Computed values

The (110) surface of CaPrSi3 (P21/m) was studied in r2SCAN, where its E_surf equals 0.80 J m⁻². a (211)-oriented CsI2F surface (P4/mmm, tetragonal) was studied in r2SCAN+rVV10, where its E_surf equals 0.19 J m⁻².